Computed values

Compound, Case, Functional, Remark, "Log10 of the Eyring rate per bond in s⁻¹ (80 °C, 1 mol/L of etchant)"
Ge–Si bond cleavage in GeH2(SiH3)-SiH3 (a cluster model of SiGe) by HF in aqueous solution, "2 further explicit waters, etchant at 1 mol/L, direct path with no adduct", r²SCAN-D4/SMD//B3LYP-D4, this method missed its lab check; the change with temperature is unreliable; ωB97M-V's barriers for Ge and SiGe are far above those from measured etch rates, -15.4